Computed values

r2SCAN+rVV10 gives C₁₀H₁₄MnO₉ (space group P1̄, #2) a monolayer thickness t (top to bottom atomic plane) of 9.11 Å, a bulk layer spacing d of 5.05 Å and a closest interlayer contact distance of 1.77 Å.
r2SCAN+rVV10 gives ZnMg₂Cl₆ (space group P3̄1m, #162) a monolayer thickness t (top to bottom atomic plane) of 2.74 Å, a lattice strain on going from bulk to free-standing monolayer of 0.0 %, a bulk layer spacing d of 5.83 Å and a closest interlayer contact distance of 3.71 Å.